First-principles data

Crystal, Case, Functional, Remark, Transition-state energy relative to the gas-phase reactant [eV]
reaction Rh(C2H4)2(Cp)* → Rh(C2H4)(Cp)* + C2H4* on Rh(211) precovered with 11.2 H per nm², supercell area of 1.78 nm², r²SCAN+rVV10//rev-vdW-DF2, the same calculation in rev-vdW-DF2 missed its lab check on clean surfaces' barriers; the slab's lower magnetic state isn't used; further bonds break past the saddle, -2.89